Simulation summary

1. second transition state in the aqueous cleavage of the Si-C bond of SiF3-CH2Cl (a cluster model of a low-k film, as made or after a plasma) by HF, 3 further explicit waters, etchant at 1 mol/L, associative path; at this point: Si-C breaks and H transfer: ωB97M-V/SMD//B3LYP-D4 Wiberg bond index of the Si–C bond to the leaving group 0.30, charge of the central Si in Knizia's intrinsic atomic orbital scheme 1.99 e, partial charge on the leaving carbon from intrinsic atomic orbital analysis -0.72 e
2. IrO$_2$ (P4$_2$/mnm), interstitial S diffusion, at rest: S in an O site, O expelled, highest 3D-diffusion saddle, S with 1 O neighbours, host O off lattice sites: r²SCAN Bader charge on S 0.94 e, S Bader volume 11.6 Å³
3. nonpolar layered hexagonal AlN with its layers held flat and zinc substituting for 4.17% of the cations and oxygen for 4.17% of the anions, fully relaxed, single Al$_{46}$Zn$_2$N$_{46}$O$_2$ SQS: r²SCAN+rVV10 (remark: not checked against measurements) energy relative to the wurtzite phase 220.7 meV per formula unit
4. H$_3$PO$_4$ cleavage of the Si-O bond in Si(CF$_3$)(OH)$_2$-OSiH$_3$, a cluster model of a low-k film or silane monolayer, in aqueous solution, 3 added explicit waters, c(etchant) = 1 mol/L, along the associative path: ωB97M-V/SMD//B3LYP-D4 (remark: this method missed its lab check) gas-phase electronic contribution to ΔG‡ at 25 °C -86.3 kJ/mol, solvation part of ΔG$_{act}$ (continuum model, T = 25 °C) 54.6 kJ/mol, ZPE part of the Gibbs barrier (25 °C) 13.2 kJ/mol, thermal enthalpy contribution to ΔG‡ at 25 °C -5.3 kJ/mol, −TΔS‡ at 25 °C 71.1 kJ/mol
5. diamond cubic Si (Fd$\bar{3}$m), Ni$_{\mathrm{i}}$–Ga$_{\mathrm{Si}}$ center, charge 0, spin 1/2, about Cs symmetry, nucleus: Si with 4 Si at 2.34 to 2.36 Å, 4.51 Å from the atom with the most spin, mean of 2 alike: HSE06 (remark: the isotropic part lacks core polarization) ²⁹Si principal hyperfine coupling constant (smallest in magnitude) -12.7 MHz, ²⁹Si hyperfine parameter A$_2$ (principal values ordered by magnitude) -13.1 MHz, silicon-29 hyperfine interaction along the principal axis of strongest coupling -22.2 MHz
6. SiCl adsorbed on Si-terminated Mo3Si(110) precovered with 14.8 Si per nm², 1.35 nm² cell: rev-vdW-DF2 (remark: the layer has a lower arrangement that the search missed) shortest Si-Si bond length at the adsorbate/surface interface 2.38 Å, Si-Cl bond length of the adsorbed species 2.09 Å
7. amorphous Si2N2O, reaction Si-N + CH3OH → Si-OCH3 + H-N of one molecule with one Si-N bond, at one 1.75 Å bond picked as typical, with the attacked Si bonded to 1 O and 3 N, and the leaving N to 3 Si at angles of 87° and 134° to the bond, with the molecule beside it, before it reacts: r²SCAN+rVV10 (remark: a learned potential made the glass; other bonds change too) Bader atomic charge Q of the attacked silicon centre 3.14 e, Bader charge of the leaving nitrogen -2.27 e, Bader effective charge of the O atom originating from the molecule -1.33 e, Bader charge on the transferred H atom 0.68 e
8. a-InGaZnO (In:Ga:Zn = 1:4:1), O atom (bonded to 3 Ga; 3.44 Å from the defect) at an O vacancy (charge 0; the missing O was bonded to 3 Ga; nearest metals Ga at 1.5 Å, Ga at 1.6 Å, Ga at 2.6 Å, Ga at 3.5 Å and Zn at 3.5 Å): r²SCAN (remark: not checked against measurements; a learned potential made the glass; with the core hole its sign may differ) initial-state O 1s core-level binding energy shift relative to the O average in the defect-free film 0.42 eV, change in the atom's initial-state O 1s binding energy on introducing the defect 0.14 eV
9. a-Ga-Zn-O (cation ratio Ga:Zn = 1:1), Ga atom (with a share of the trapped electrons; neighbours O at 1.87, 1.90 and 1.93 Å; nearest metal Zn at 2.43 Å; 4.28 Å from the defect) at an O vacancy holding one H (charge -1; as H on metal; the missing O was bonded to 1 Ga and 3 Zn; nearest metals Zn at 1.7 Å, Zn at 1.9 Å, Ga at 2.2 Å, Zn at 2.6 Å and Ga at 3.2 Å): r²SCAN (remark: such values missed their lab check; a learned potential made the glass; metals trap two of the electrons) ⁷¹Ga quadrupolar coupling constant C_Q -22.6 MHz, η (EFG) 0.49
10. the gas-phase ion-pair formation e⁻ + Y(NH2)(OEt)2 → Y(NH2)(OEt)⁺ + OEt⁻ + e⁻: ωB97M-V//ωB97X-D3(BJ) (remark: not checked against measurements) thermochemical onset at 0 K 8.64 eV
11. Ni$_3$Al (Pm$\bar{3}$m), antisite mixing between the sublattices, degree of long-range order 0.74 on a scale from 0 (random) to 1 (ordered), ferromagnetic initial guess: PBEsol root mean square deviation (RMSD) of atomic positions from the lattice sites 0.08 Å, largest principal strain against the equal-volume perfect lattice in any cell, good to 2 points 1.1 %
12. amorphous InGaZnO4 with 6.9 OH per nm², surface O atom (bonded to Ga and In; 2.8 Å below the adsorbate-free surface's top heavy atom) beside the adsorbed product of the step O-H* + O-AlMe(OiPr)* → (O)2Al(OiPr)* + CH4 (earlier: AlMe2(OiPr) monomer binds at O-H and loses Me as CH4), coverage 0.86 per nm²: r²SCAN+rVV10 (remark: one small patch, and a learned potential made the glass; the surface is metastable, as it has a lower form; the product may have lower forms) O–Ga bond length 1.83 Å, O–In bond length 2.02 Å
13. aqueous [WO2F4]³⁻, distorted octahedral, doublet: ωB97M-V/SMD//B3LYP-D4 with no outer waters IAO partial charge of W 1.93 e, IAO atomic charge averaged over the F ligands -0.72 e, mean q$_{IAO}$ per oxo ligand -1.02 e, net spin population (α − β) on W 0.85
14. α-Al2O3 (R-3c), Ca on Al's site next to interstitial H, charge 0: r²SCAN (remark: such values missed their lab check) initial-state shift in O 1s core-electron binding energy (ΔCEBE) from its perfect-crystal value, for a single atom 0.9 Å from the defect center 1.75 eV, initial-state shift in O 1s core-electron binding energy (ΔCEBE) from its perfect-crystal value, for a single atom 2.0 Å from the defect center -0.46 eV, initial-state shift in O 1s core-electron binding energy (ΔCEBE) from its perfect-crystal value, for a single atom 2.3 Å from the defect center -0.70 eV, initial-state shift in O 1s core-electron binding energy (ΔCEBE) from its perfect-crystal value, for a single atom 2.4 Å from the defect center -0.41 eV, initial-state shift in O 1s core-electron binding energy (ΔCEBE) from its perfect-crystal value, for a single atom 2.6 Å from the defect center 0.09 eV, initial-state shift in O 1s core-electron binding energy (ΔCEBE) from its perfect-crystal value, for a single atom 2.7 Å from the defect center 0.26 eV
15. normal spinel MgAl$_2$O$_4$, Ni$_{\mathrm{i}}$ center: r²SCAN with HSE06 band edges (remark: a lower state may be missing; a charge may not be stable; a further charge may be stable) lower limit of the stable charge states -2 e
16. ferroelectric Pca2_1 HfO$_2$(001) film sandwiched between Ti-terminated TiN(111) electrodes under short-circuit conditions, 8 cation planes thick, rock-salt TiN strained to fit the film, abrupt single-domain model, polarization counted from cubic fluorite, with 1/2 O added and 1/2 H added for each outermost cation at its top interface, polarized away from the top interface, at the interface that the polarization points toward: r²SCAN+rVV10 (remark: not checked against measurements) O(film)–Ti(electrode) contacts per unit interface area 12.7 per nm², minimum O(film)–Ti(electrode) interatomic distance d$_{min}$ 1.97 Å, interatomic distance averaged over O(film)···Ti(electrode) contacts 2.12 Å, Hf(film)–Ti(electrode) contacts per unit interface area 28.0 per nm², minimum Hf(film)–Ti(electrode) interatomic distance d$_{min}$ 2.84 Å, interatomic distance averaged over Hf(film)···Ti(electrode) contacts 3.30 Å